Crystal & Case & Method & Remark & max. PE over trajectory frames (perfect lattice taken as zero) [eV] \\
\hline
HfO2 & recoiling O atom, monoclinic baddeleyite structure, axes a < b < c, β = 99°, bonded to 4 Hf, 192-atom cell at 0 K, kicked along [1 0.07 0.37], 61° from pointing at a bonded neighbour, on a line that passes 0.9 Å from the O atom 2.8 Å ahead, one trajectory after a recoil of 27.1 eV & RPBE on r2SCAN geometries & not checked against measurements & 20.31 \\